Relaxed structures from a DFT study of these cases:
- the reaction Ni(Me2amd)* + F* + H(Me2amd)(g) → Ni(Me2amd)2* + HF(g) (Me2amd = N,N'-dimethylacetamidinate) at a top Ni atom (originally bonded to 5 F) on NiF2(110)
- the reaction Ni(Me2amd)2* → Ni vacancy + Ni(Me2amd)2(g) (Me2amd = N,N'-dimethylacetamidinate) at a top Ni atom (originally bonded to 5 F) on NiF2(110)
- the reaction Ni* + 2 F* → Ni vacancy + NiF2(g) at a top Ni atom (originally bonded to 5 F) on NiF2(110)
- the reaction Ni* + 2 F* + 2 H(Me2amd)(g) → Ni vacancy + Ni(Me2amd)2(g) + 2 HF(g) (Me2amd = N,N'-dimethylacetamidinate) at a top Ni atom (originally bonded to 5 F) on NiF2(110)
- the vacancy left by removing a top Ni atom (originally bonded to 5 F) and 2 F on NiF2(110)
- the etch reaction NiF2(s) + 2 H(Me2amd)(g) → Ni(Me2amd)2(g) + 2 HF(g) (Me2amd = N,N'-dimethylacetamidinate) of bulk NiF2 (P42/mnm)
- a top Ni atom (originally bonded to 5 F) carrying 1 Me2amd (the surface has 1 F fewer; Me2amd = N,N'-dimethylacetamidinate) on NiF2(110)
- a top Ni atom (originally bonded to 5 F) carrying 2 Me2amd (the surface has 2 F fewer; Me2amd = N,N'-dimethylacetamidinate) on NiF2(110)

They can include metastable forms and reference structures, such as a clean host or a free molecule. Learned potentials proposed many of the starting structures, and made any amorphous part.

A slab (C8F70H18N4Ni36), relaxed in r2SCAN+rVV10 with the first 30 atoms held:
136
Lattice="11.2599 0 0 -3.6543 10.6504 0 0 0 30" pbc="T T F"
F 0.008 0.012 6.001
F 8.783 1.787 6
F 6.296 3.562 6.001
F 3.811 5.337 6.001
F 1.325 7.111 6
F -1.161 8.887 6.001
F 2.423 0.765 7.205
Ni 10.013 0.883 7.187
F 6.344 1 7.158
F -0.063 2.54 7.206
Ni 7.528 2.658 7.186
F 3.859 2.776 7.16
F 8.711 4.315 7.204
Ni 5.042 4.434 7.188
F 1.372 4.551 7.16
F 6.225 6.09 7.204
Ni 2.556 6.208 7.188
F -1.113 6.326 7.159
F 3.739 7.865 7.205
Ni 0.071 7.983 7.187
F 7.661 8.101 7.16
F 1.253 9.64 7.204
Ni -2.415 9.759 7.188
F 5.175 9.876 7.16
Ni 4.384 0.884 7.308
Ni 1.899 2.659 7.31
Ni -0.588 4.435 7.309
Ni 8.187 6.209 7.308
Ni 5.702 7.985 7.309
Ni 3.214 9.76 7.309
F 6.273 3.526 8.546
F 3.792 5.313 8.547
F 8.759 1.755 8.566
F 1.307 7.088 8.567
F -1.18 8.858 8.571
F 7.593 10.634 8.571
F 4.401 0.905 9.237
F 1.882 2.69 9.249
F -0.573 4.455 9.247
F 8.233 6.219 9.247
F 5.716 8.008 9.238
F 3.23 9.781 9.241
Ni 5.626 0.002 10.511
F 2.011 0.161 10.536
Ni 3.132 1.781 10.496
F -0.493 1.953 10.545
F 4.276 3.387 10.532
Ni 6.284 3.544 10.511
F 8.276 3.717 10.53
Ni 3.815 5.342 10.512
F 5.822 5.502 10.496
Ni 6.968 7.107 10.495
F 3.319 7.295 10.516
Ni 4.473 8.885 10.511
F 0.834 9.053 10.535
Ni 0.007 0.02 10.562
F 6.779 1.591 10.553
Ni 8.781 1.785 10.553
Ni 0.634 3.585 10.589
F 1.824 5.17 10.56
Ni -1.795 5.303 10.59
F -0.667 6.935 10.581
Ni 1.317 7.101 10.554
F 8.089 8.724 10.571
Ni -1.169 8.866 10.563
F 5.611 10.484 10.568
F 4.379 0.89 11.791
F 1.884 2.573 11.793
F -0.584 4.437 11.849
F 8.201 6.297 11.792
F 5.705 7.978 11.792
F 3.215 9.758 11.789
F 6.234 3.494 12.487
F 3.889 5.43 12.487
F 0.015 0.058 12.578
F 8.782 1.751 12.573
F 1.339 7.163 12.575
F -1.153 8.858 12.579
F 8.58 4.305 13.503
F 1.535 4.599 13.489
Ni 4.364 0.882 13.709
Ni 1.931 2.732 13.704
Ni 8.181 6.174 13.706
Ni 5.748 8.022 13.709
Ni 3.228 9.777 13.698
Ni 7.528 2.672 13.85
Ni 5.057 4.453 13.815
F 1.248 9.622 13.776
F 5.21 9.932 13.752
F 6.336 1.005 13.889
F 3.9 2.789 13.855
F 6.213 6.119 13.884
Ni 2.584 6.233 13.852
F 3.777 7.902 13.916
F 7.691 8.109 13.939
Ni -2.401 9.779 13.918
F 2.423 0.799 13.962
Ni 10.046 1.013 13.973
F 0.016 2.573 14.016
F -1.161 6.329 14.01
Ni 0.066 7.89 13.976
Ni -0.577 4.449 14.44
F 6.267 3.564 15.057
F 3.836 5.326 15.057
F -1.13 8.899 15.142
F 7.577 10.646 15.14
N 8.742 1.878 15.446
N 1.364 7.018 15.451
H 1.39 9.099 15.778
H 5.045 10.446 15.757
N 9.372 4.092 15.923
N 0.744 4.799 15.916
H 7.161 0.591 16.156
C 8.255 0.69 16.181
C 8.696 3.019 16.223
C 1.414 5.874 16.221
C 1.842 8.205 16.195
H 2.934 8.313 16.171
H 0.312 2.801 16.351
H -1.452 6.088 16.361
H 2.033 3.209 16.477
H 8.087 5.683 16.489
C 1.01 3.574 16.662
C 9.109 5.315 16.672
H 8.565 0.709 17.226
H 1.531 8.174 17.24
H 7.013 2.288 17.378
C 7.785 3.046 17.429
C 2.326 5.845 17.427
H 3.096 6.605 17.378
H 7.287 4.008 17.493
H 2.826 4.884 17.489
H 0.906 3.7 17.744
H 9.215 5.187 17.754
H 8.362 2.898 18.348
H 1.749 5.989 18.347

A slab (C8F70H18N4Ni36), relaxed in r2SCAN+rVV10 with the first 30 atoms held:
136
Lattice="11.2599 0 0 -3.6543 10.6504 0 0 0 30" pbc="T T F"
F 0.008 0.012 6.001
F 8.783 1.787 6
F 6.296 3.562 6.001
F 3.811 5.337 6.001
F 1.325 7.111 6
F -1.161 8.887 6.001
F 2.423 0.765 7.205
Ni 10.013 0.883 7.187
F 6.344 1 7.158
F -0.063 2.54 7.206
Ni 7.528 2.658 7.186
F 3.859 2.776 7.16
F 8.711 4.315 7.204
Ni 5.042 4.434 7.188
F 1.372 4.551 7.16
F 6.225 6.09 7.204
Ni 2.556 6.208 7.188
F -1.113 6.326 7.159
F 3.739 7.865 7.205
Ni 0.071 7.983 7.187
F 7.661 8.101 7.16
F 1.253 9.64 7.204
Ni -2.415 9.759 7.188
F 5.175 9.876 7.16
Ni 4.384 0.884 7.308
Ni 1.899 2.659 7.31
Ni -0.588 4.435 7.309
Ni 8.187 6.209 7.308
Ni 5.702 7.985 7.309
Ni 3.214 9.76 7.309
F 6.272 3.524 8.549
F 3.792 5.311 8.548
F 8.759 1.753 8.568
F 1.306 7.086 8.565
F -1.181 8.857 8.569
F 7.591 10.634 8.571
F 4.4 0.913 9.236
F 1.883 2.696 9.249
F -0.569 4.458 9.248
F 8.239 6.221 9.247
F 5.722 8.01 9.236
F 3.234 9.786 9.239
Ni 5.624 0.006 10.507
F 2.008 0.167 10.528
Ni 3.131 1.785 10.496
F -0.492 1.956 10.543
F 4.277 3.389 10.541
Ni 6.285 3.546 10.516
F 8.279 3.721 10.53
Ni 3.817 5.344 10.515
F 5.825 5.501 10.489
Ni 6.971 7.108 10.492
F 3.321 7.294 10.508
Ni 4.476 8.885 10.507
F 0.832 9.055 10.526
Ni 0.008 0.023 10.563
F 6.779 1.596 10.561
Ni 8.781 1.786 10.557
Ni 0.636 3.586 10.591
F 1.826 5.171 10.564
Ni -1.792 5.305 10.59
F -0.666 6.936 10.585
Ni 1.319 7.104 10.552
F 8.09 8.728 10.575
Ni -1.167 8.869 10.561
F 5.614 10.485 10.575
F 4.373 0.891 11.789
F 1.881 2.571 11.796
F 8.201 6.296 11.789
F 5.705 7.968 11.788
F 3.209 9.75 11.777
F -0.582 4.437 11.851
F 6.24 3.512 12.495
F 3.9 5.439 12.492
F 0.026 0.069 12.58
F 8.786 1.759 12.579
F 1.348 7.174 12.572
F -1.149 8.872 12.577
F 8.592 4.317 13.508
F 1.541 4.604 13.48
Ni 4.367 0.893 13.706
Ni 1.927 2.737 13.707
Ni 8.186 6.182 13.703
Ni 5.751 8.022 13.706
Ni 3.233 9.79 13.68
F 5.232 9.93 13.718
Ni 5.062 4.459 13.828
F 1.252 9.634 13.774
F 6.338 1.02 13.862
Ni 7.536 2.69 13.862
F 3.898 2.798 13.854
F 6.221 6.122 13.897
Ni 2.589 6.24 13.851
F 3.78 7.914 13.919
F 7.696 8.115 13.929
Ni -2.398 9.786 13.919
F 2.425 0.807 13.973
Ni 10.041 1.006 13.979
F 0.008 2.574 14.023
F -1.154 6.338 13.991
Ni 0.072 7.9 13.971
Ni -0.58 4.456 14.43
F 6.269 3.568 15.078
F 3.836 5.333 15.063
F -1.132 8.899 15.139
F 7.577 10.643 15.143
N 8.713 1.898 15.448
N 1.364 7.027 15.447
H 4.436 10.541 15.452
H 1.403 9.109 15.768
N 9.397 4.096 15.934
N 0.749 4.803 15.902
C 8.107 0.74 16.128
C 1.411 5.882 16.216
H -1.597 6.149 16.228
C 1.839 8.213 16.195
H 2.932 8.311 16.188
H 0.347 2.795 16.323
C 8.784 3 16.283
H 7.085 0.931 16.467
H 2.057 3.235 16.482
C 1.024 3.581 16.649
C 9.206 5.301 16.738
H 8.143 5.519 16.888
H 8.712 0.411 16.978
H 1.509 8.187 17.234
H 6.975 2.962 17.405
C 2.31 5.855 17.431
H 3.073 6.623 17.397
H 2.819 4.899 17.493
C 8.05 2.946 17.6
H 0.897 3.7 17.73
H -1.576 5.237 17.723
H 8.279 2.037 18.15
H 8.294 3.79 18.233
H 1.721 5.987 18.345

A slab (C8F70H18N4Ni36), relaxed in r2SCAN+rVV10 with the first 30 atoms held:
136
Lattice="11.2599 0 0 -3.6543 10.6504 0 0 0 30" pbc="T T F"
F 0.008 0.012 6.001
F 8.783 1.787 6
F 6.296 3.562 6.001
F 3.811 5.337 6.001
F 1.325 7.111 6
F -1.161 8.887 6.001
F 2.423 0.765 7.205
Ni 10.013 0.883 7.187
F 6.344 1 7.158
F -0.063 2.54 7.206
Ni 7.528 2.658 7.186
F 3.859 2.776 7.16
F 8.711 4.315 7.204
Ni 5.042 4.434 7.188
F 1.372 4.551 7.16
F 6.225 6.09 7.204
Ni 2.556 6.208 7.188
F -1.113 6.326 7.159
F 3.739 7.865 7.205
Ni 0.071 7.983 7.187
F 7.661 8.101 7.16
F 1.253 9.64 7.204
Ni -2.415 9.759 7.188
F 5.175 9.876 7.16
Ni 4.384 0.884 7.308
Ni 1.899 2.659 7.31
Ni -0.588 4.435 7.309
Ni 8.187 6.209 7.308
Ni 5.702 7.985 7.309
Ni 3.214 9.76 7.309
F 6.273 3.526 8.548
F 3.793 5.313 8.549
F 8.758 1.755 8.568
F 1.307 7.088 8.568
F -1.181 8.859 8.57
F 7.593 10.634 8.571
F 4.4 0.907 9.237
F 1.882 2.691 9.249
F -0.573 4.456 9.247
F 8.235 6.218 9.247
F 5.718 8.006 9.237
F 3.231 9.782 9.24
Ni 5.624 0.004 10.508
F 2.01 0.163 10.534
Ni 3.13 1.782 10.495
F -0.493 1.953 10.546
F 4.276 3.388 10.534
Ni 6.284 3.544 10.515
F 8.275 3.718 10.533
Ni 3.815 5.342 10.516
F 5.823 5.5 10.495
Ni 6.97 7.106 10.493
F 3.321 7.294 10.517
Ni 4.475 8.883 10.508
F 0.833 9.054 10.534
Ni 0.007 0.021 10.563
F 6.778 1.593 10.556
Ni 8.781 1.784 10.555
Ni 0.634 3.585 10.59
F 1.825 5.169 10.563
Ni -1.793 5.303 10.591
F -0.667 6.935 10.583
Ni 1.318 7.101 10.555
F 8.089 8.725 10.571
Ni -1.168 8.867 10.563
F 5.612 10.483 10.57
F 4.378 0.894 11.79
F 1.884 2.572 11.794
F 8.201 6.298 11.791
F 5.707 7.972 11.789
F 3.214 9.757 11.779
F -0.584 4.436 11.852
F 6.23 3.499 12.494
F 3.893 5.426 12.494
F 0.02 0.059 12.581
F 8.781 1.751 12.578
F 1.342 7.166 12.576
F -1.155 8.861 12.58
F 8.581 4.309 13.498
F 1.53 4.597 13.486
Ni 4.363 0.888 13.707
Ni 1.926 2.731 13.704
Ni 8.187 6.175 13.704
Ni 5.75 8.016 13.706
Ni 3.229 9.778 13.684
F 5.22 9.925 13.729
Ni 5.057 4.454 13.829
F 1.243 9.63 13.758
F 6.337 1.006 13.883
Ni 7.53 2.681 13.855
F 3.896 2.791 13.861
F 6.218 6.117 13.891
Ni 2.583 6.228 13.855
F 3.778 7.902 13.908
F 7.693 8.109 13.938
Ni -2.4 9.779 13.92
F 2.422 0.8 13.965
Ni 10.04 1.007 13.977
F 0.008 2.569 14.017
F -1.153 6.334 13.998
Ni 0.072 7.896 13.976
Ni -0.573 4.451 14.43
F 6.266 3.564 15.071
F 3.834 5.326 15.068
F -1.128 8.899 15.143
F 7.574 10.642 15.143
N 8.721 1.899 15.448
N 1.381 7.007 15.45
H 4.702 10.482 15.58
H 1.599 9.09 15.67
N 9.378 4.108 15.922
N 0.741 4.792 15.917
C 8.157 0.731 16.152
C 1.395 5.872 16.239
C 1.91 8.182 16.175
H 7.077 0.811 16.316
H 0.335 2.777 16.297
C 8.734 3.025 16.253
H -1.511 6.138 16.258
H 3.004 8.178 16.253
H 2.008 3.246 16.635
C 0.96 3.574 16.693
C 9.171 5.328 16.699
H 8.114 5.625 16.704
H 8.64 0.573 17.119
H 1.498 8.249 17.183
H 6.936 2.578 17.336
H 3.147 6.464 17.345
C 7.925 2.987 17.527
C 2.24 5.887 17.491
H -1.762 5.233 17.74
H 0.708 3.691 17.752
H 2.535 4.886 17.78
H 7.798 3.973 17.955
H 8.416 2.355 18.271
H 1.682 6.33 18.321

A slab (C8F70H18N4Ni36, net moment 2 μB), relaxed in r2SCAN+rVV10 with the first 30 atoms held:
136
Lattice="11.2599 0 0 -3.6543 10.6504 0 0 0 30" pbc="T T F"
F 0.008 0.012 6.001
F 8.783 1.787 6
F 6.296 3.562 6.001
F 3.811 5.337 6.001
F 1.325 7.111 6
F -1.161 8.887 6.001
F 2.423 0.765 7.205
Ni 10.013 0.883 7.187
F 6.344 1 7.158
F -0.063 2.54 7.206
Ni 7.528 2.658 7.186
F 3.859 2.776 7.16
F 8.711 4.315 7.204
Ni 5.042 4.434 7.188
F 1.372 4.551 7.16
F 6.225 6.09 7.204
Ni 2.556 6.208 7.188
F -1.113 6.326 7.159
F 3.739 7.865 7.205
Ni 0.071 7.983 7.187
F 7.661 8.101 7.16
F 1.253 9.64 7.204
Ni -2.415 9.759 7.188
F 5.175 9.876 7.16
Ni 4.384 0.884 7.308
Ni 1.899 2.659 7.31
Ni -0.588 4.435 7.309
Ni 8.187 6.209 7.308
Ni 5.702 7.985 7.309
Ni 3.214 9.76 7.309
F 1.314 7.095 8.536
F 7.595 10.626 8.539
F 8.759 1.761 8.552
F 6.277 3.541 8.553
F 3.801 5.322 8.562
F -1.175 8.87 8.561
F 4.361 0.893 9.244
F -0.587 4.457 9.238
F 3.214 9.74 9.241
F 1.876 2.672 9.255
F 8.203 6.206 9.269
F 5.736 7.965 9.257
Ni 11.236 0.005 10.492
F 6.759 1.585 10.513
Ni 3.108 1.788 10.528
Ni 8.767 1.78 10.533
F -0.501 1.937 10.51
F 4.267 3.374 10.526
Ni 6.277 3.537 10.525
F 1.83 5.153 10.538
Ni 3.81 5.315 10.538
F -0.676 6.955 10.546
Ni 1.312 7.08 10.48
F 3.323 7.258 10.55
Ni -1.176 8.873 10.529
Ni 4.481 8.854 10.521
F 0.823 9.042 10.547
F 5.59 10.472 10.502
Ni 1.961 10.649 10.497
F 1.985 0.166 10.557
Ni 0.616 3.574 10.582
F 8.261 3.709 10.566
Ni -1.803 5.304 10.622
F 5.797 5.487 10.58
Ni 6.982 7.076 10.589
F 8.1 8.713 10.572
F 4.359 0.868 11.802
F 1.902 2.654 11.85
F -0.545 4.461 11.815
F 5.718 8.017 11.834
F 3.194 9.754 11.773
F 8.237 6.245 11.885
F 11.201 0.042 12.473
F 8.747 1.711 12.52
F 6.159 3.429 12.501
F 1.325 7.07 12.461
F 3.785 5.275 12.6
F -1.154 8.921 12.599
F 6.216 5.965 13.623
Ni 4.36 0.904 13.719
F 3.613 7.804 13.683
Ni 3.195 9.725 13.684
Ni -2.541 9.788 13.714
F 6.321 0.942 13.85
Ni 7.518 2.624 13.833
Ni 1.786 2.66 13.788
Ni 2.486 6.172 13.786
Ni 0.146 7.92 13.759
Ni 5.641 7.862 13.802
F 7.64 8.148 13.838
F 2.411 0.661 13.948
Ni 9.984 0.893 13.893
F 3.799 2.772 13.942
F 8.503 4.268 13.933
Ni 5.06 4.391 13.884
Ni 8.244 6.17 13.913
F 1.195 9.622 13.918
F 5.133 9.831 13.871
F -0.043 2.381 14.044
F -1.136 6.613 14.071
F 1.696 4.511 14.27
F 6.111 3.277 15.047
F 8.67 1.646 15.122
F 1.388 7.164 15.066
F 7.613 10.537 15.076
N 4.444 5.422 15.849
N 5.341 7.525 15.8
H -0.727 5.123 16
N 8.138 6.315 15.996
H 9.822 3.51 16.112
H -2.751 8.372 16.094
H 6.475 9.242 16.172
H 4.106 3.44 16.341
Ni 6.311 5.922 16.252
C 4.393 6.692 16.325
H 2.643 4.437 16.36
H -1.334 7.344 16.413
H 4.764 9.47 16.428
C 3.705 4.412 16.619
C -1.411 4.501 16.578
C 8.481 5.068 16.556
C -2.412 7.454 16.574
C 5.585 8.759 16.563
H 7.805 2.473 16.893
N 7.384 4.525 16.949
H 3.171 8.171 17.239
H 2.531 6.53 17.345
C 3.438 7.127 17.39
C 7.291 3.202 17.524
H 6.244 2.918 17.603
H -1.05 4.394 17.606
H 5.707 8.556 17.631
H 3.826 4.554 17.695
H 8.662 7.542 17.651
H 3.881 7.032 18.384
H 7.736 3.2 18.525

A slab (C8F70H18N4Ni36, net moment 2 μB), relaxed in r2SCAN+rVV10 with the first 30 atoms held:
136
Lattice="11.2599 0 0 -3.6543 10.6504 0 0 0 30" pbc="T T F"
F 0.008 0.012 6.001
F 8.783 1.787 6
F 6.296 3.562 6.001
F 3.811 5.337 6.001
F 1.325 7.111 6
F -1.161 8.887 6.001
F 2.423 0.765 7.205
Ni 10.013 0.883 7.187
F 6.344 1 7.158
F -0.063 2.54 7.206
Ni 7.528 2.658 7.186
F 3.859 2.776 7.16
F 8.711 4.315 7.204
Ni 5.042 4.434 7.188
F 1.372 4.551 7.16
F 6.225 6.09 7.204
Ni 2.556 6.208 7.188
F -1.113 6.326 7.159
F 3.739 7.865 7.205
Ni 0.071 7.983 7.187
F 7.661 8.101 7.16
F 1.253 9.64 7.204
Ni -2.415 9.759 7.188
F 5.175 9.876 7.16
Ni 4.384 0.884 7.308
Ni 1.899 2.659 7.31
Ni -0.588 4.435 7.309
Ni 8.187 6.209 7.308
Ni 5.702 7.985 7.309
Ni 3.214 9.76 7.309
F 8.773 1.762 8.545
F 6.277 3.543 8.533
F 1.319 7.106 8.534
F 3.806 5.324 8.554
F -1.168 8.884 8.556
F 7.599 10.645 8.574
F -0.603 4.414 9.234
F 5.691 7.957 9.247
F 4.356 0.869 9.261
F 1.888 2.637 9.264
F 8.184 6.179 9.256
F 3.194 9.741 9.251
F 6.76 1.578 10.465
Ni 8.761 1.76 10.505
F 4.286 3.374 10.526
Ni 6.285 3.524 10.481
F 8.268 3.695 10.534
F 1.814 5.151 10.486
Ni 3.787 5.309 10.516
F -0.701 6.933 10.488
Ni 1.288 7.077 10.483
Ni 6.949 7.071 10.525
F 8.06 8.69 10.499
Ni -1.199 8.863 10.532
Ni 4.454 8.857 10.515
F 5.598 10.452 10.527
F 1.971 0.164 10.608
Ni 3.132 1.768 10.583
F -0.503 1.9 10.614
Ni 0.619 3.556 10.582
Ni -1.807 5.291 10.594
F 5.783 5.477 10.577
F 3.308 7.258 10.563
F 0.811 9.032 10.58
Ni 1.949 10.64 10.553
Ni 7.591 10.625 10.561
F 1.942 2.747 11.832
F -0.563 4.464 11.794
F 8.154 6.232 11.843
F 5.708 7.989 11.826
F 3.261 9.769 11.82
F 4.426 0.89 11.869
F 8.631 1.666 12.483
F 6.271 3.459 12.456
F 1.277 7.023 12.451
F -1.325 8.786 12.509
F 3.783 5.317 12.576
F 7.492 10.462 12.646
F 2.349 0.661 13.577
Ni 9.932 0.927 13.735
F -0.023 2.3 13.74
Ni 5.06 4.32 13.694
Ni 5.703 7.94 13.744
F 1.257 9.522 13.709
Ni 3.189 9.705 13.739
Ni 1.868 2.593 13.783
F 3.885 2.749 13.755
Ni 8.222 6.118 13.782
Ni 2.422 6.182 13.772
Ni 0.014 7.885 13.773
Ni 4.322 0.794 13.898
Ni 7.482 2.638 13.863
F 8.484 4.268 13.931
F 6.116 6.029 13.923
F 3.725 7.777 13.876
F 6.347 0.928 14.004
F -1.208 6.421 14.044
Ni -2.415 9.729 13.978
F 5.176 9.836 14.04
F 7.618 8.089 14.127
F 1.84 4.453 14.316
F 8.747 1.72 15.049
F 1.356 7.12 15.041
F -1.011 8.928 15.015
F 6.125 3.519 15.054
H 0.205 4.01 15.868
N 4.042 0.719 15.992
H 0.672 9.295 16.12
N -2.861 10.526 16.066
Ni 2.156 1.326 16.178
N 0.449 2.011 16.383
H 10.007 3.216 16.444
C -0.094 0.844 16.523
N 3.347 2.721 16.506
H 2.125 10.254 16.457
C 4.36 1.914 16.612
C -0.176 3.298 16.599
H 2.455 4.591 16.579
H -2.083 8.657 16.63
C 1.037 10.197 16.593
H 5.66 10.435 16.669
H 6.472 1.78 16.803
H 4.217 4.597 16.779
H 7.429 8.803 16.84
C -2.876 9.329 16.931
C 3.294 4.064 17.029
C 9.889 0.528 17.223
H 9.281 1.419 17.338
C 5.616 2.14 17.373
H 5.76 3.196 17.584
H 0.037 3.666 17.608
H 0.839 10.139 17.669
H -2.737 9.604 17.984
H 3.177 4.072 18.118
H 10.122 0.114 18.208
H 5.569 1.588 18.317

A slab (C8F70H18N4Ni36, net moment 2 μB), relaxed in r2SCAN+rVV10 with the first 30 atoms held:
136
Lattice="11.2599 0 0 -3.6543 10.6504 0 0 0 30" pbc="T T F"
F 0.008 0.012 6.001
F 8.783 1.787 6
F 6.296 3.562 6.001
F 3.811 5.337 6.001
F 1.325 7.111 6
F -1.161 8.887 6.001
F 2.423 0.765 7.205
Ni 10.013 0.883 7.187
F 6.344 1 7.158
F -0.063 2.54 7.206
Ni 7.528 2.658 7.186
F 3.859 2.776 7.16
F 8.711 4.315 7.204
Ni 5.042 4.434 7.188
F 1.372 4.551 7.16
F 6.225 6.09 7.204
Ni 2.556 6.208 7.188
F -1.113 6.326 7.159
F 3.739 7.865 7.205
Ni 0.071 7.983 7.187
F 7.661 8.101 7.16
F 1.253 9.64 7.204
Ni -2.415 9.759 7.188
F 5.175 9.876 7.16
Ni 4.384 0.884 7.308
Ni 1.899 2.659 7.31
Ni -0.588 4.435 7.309
Ni 8.187 6.209 7.308
Ni 5.702 7.985 7.309
Ni 3.214 9.76 7.309
F 8.771 1.76 8.545
F 6.276 3.542 8.534
F 1.318 7.105 8.534
F 3.805 5.324 8.553
F -1.168 8.884 8.556
F 7.599 10.644 8.574
F -0.6 4.417 9.233
F 5.692 7.963 9.247
F 4.357 0.873 9.262
F 1.891 2.64 9.264
F 8.187 6.182 9.255
F 3.196 9.746 9.252
F 6.761 1.58 10.47
Ni 8.763 1.762 10.506
F 4.288 3.377 10.531
Ni 6.286 3.526 10.481
F 8.269 3.696 10.53
F 1.815 5.152 10.49
Ni 3.788 5.311 10.516
F -0.699 6.936 10.491
Ni 1.29 7.079 10.483
Ni 6.95 7.074 10.524
F 8.062 8.692 10.503
Ni -1.197 8.866 10.532
Ni 4.455 8.86 10.515
F 5.599 10.455 10.532
F 1.972 0.167 10.606
Ni 3.133 1.771 10.586
F -0.5 1.903 10.611
Ni 0.621 3.557 10.584
Ni -1.805 5.293 10.592
F 5.785 5.48 10.572
F 3.31 7.26 10.558
F 0.813 9.035 10.577
Ni 1.95 10.643 10.553
Ni 7.593 10.628 10.563
F 1.942 2.748 11.836
F -0.563 4.465 11.794
F 8.153 6.231 11.84
F 5.707 7.989 11.826
F 3.259 9.769 11.82
F 4.428 0.891 11.87
F 8.635 1.671 12.485
F 6.276 3.464 12.456
F 1.285 7.031 12.451
F -1.32 8.792 12.509
F 3.786 5.323 12.577
F 7.496 10.468 12.648
F 2.354 0.663 13.581
Ni 9.937 0.933 13.738
F -0.019 2.306 13.743
Ni 5.062 4.322 13.694
Ni 5.706 7.943 13.744
F 1.262 9.523 13.714
Ni 3.195 9.708 13.74
Ni 1.873 2.594 13.789
F 3.89 2.749 13.758
Ni 8.223 6.123 13.779
Ni 2.425 6.184 13.773
Ni 0.017 7.887 13.771
Ni 4.327 0.793 13.899
Ni 7.486 2.641 13.863
F 8.482 4.273 13.932
F 6.117 6.032 13.924
F 3.728 7.781 13.882
F 6.351 0.93 14.005
F -1.207 6.424 14.035
Ni -2.412 9.733 13.98
F 5.181 9.841 14.041
F 7.621 8.094 14.125
F 1.854 4.455 14.324
F 1.358 7.119 15.042
F -1.009 8.925 15.015
F 8.752 1.725 15.052
F 6.13 3.521 15.053
H 0.255 4.023 15.904
N 4.051 0.71 15.995
H 0.67 9.285 16.127
N -2.852 10.524 16.067
Ni 2.171 1.321 16.181
N 0.466 2.011 16.38
H 10.031 3.225 16.399
H 2.131 10.235 16.449
C -0.081 0.845 16.524
N 3.365 2.712 16.514
C 4.378 1.904 16.613
C -0.16 3.297 16.603
H 2.475 4.583 16.593
H -2.081 8.652 16.631
C 1.044 10.185 16.594
H 5.665 10.453 16.678
H 6.491 1.766 16.783
H 4.239 4.589 16.765
H 7.431 8.803 16.838
C -2.872 9.327 16.932
C 3.32 4.058 17.033
C 9.903 0.54 17.231
H 9.305 1.437 17.349
C 5.641 2.128 17.362
H 5.789 3.183 17.571
H 0.015 3.638 17.629
H 0.854 10.132 17.672
H -2.735 9.6 17.985
H 3.22 4.071 18.123
H 10.137 0.122 18.214
H 5.603 1.575 18.307
